Calculated properties

DFT-PBE run on Ru2FeSn (Fm-3m) (remark: doubtful: it includes the strain energy of another functional's geometry) finished: formation energy = 0.01 eV per atom
optB86b-vdW run on AlVSe4 (P2/m), sheet, 1 layer (remark: doubtful: it includes the strain energy of another functional's geometry) finished: formation energy = -0.54 eV per atom
DFT-PBEsol run on NbWS2Te2 (P3m1) (remark: doubtful: it includes the strain energy of another functional's geometry) finished: formation energy = -0.64 eV per atom
PBE+D3(BJ) run on In6Se3Te2S (Cm), freestanding sheet, layer number N = 1 finished: formation energy = -0.35 eV per atom
DFT-PBE run on Ti4TeS3 (P-6m2) finished: formation energy = -1.18 eV per atom
PET-OMat-S (machine-learned potential) run on IrRh2Al3 (C2/m) finished: formation energy = -1.04 eV per atom
PW91 run on SnSi3C2Ge2 (Pm) (remark: doubtful: it includes the strain energy of another functional's geometry) finished: formation energy = 0.36 eV per atom
PET-OMAD-S (machine-learned potential) run on ZrMoSe2Te2 (Pm), freestanding sheet, layer number N = 1 (remark: doubtful: it includes the strain energy of another functional's geometry) finished: formation energy = -0.65 eV per atom
r2SCAN+D4 run on Sb3GaSe2S2Te2 (Cm) finished: formation energy = -0.27 eV per atom
DFT-PBE run on TiSi2O6 (C2) (remark: doubtful: it includes the strain energy of another functional's geometry) finished: formation energy = -2.77 eV per atom
PBE+D3(BJ) run on GaAlAsBi (R3m) finished: formation energy = -0.04 eV per atom
PBEsol+D3(BJ) run on Rb2LiInCl6 (R-3m) (remark: doubtful: it includes the strain energy of another functional's geometry) finished: formation energy = -1.81 eV per atom